TaTiMn in Imma
functional: r2SCAN meta-GGA
density of states within about 0.2 eV of the Fermi level: 0.632 states/eV per atom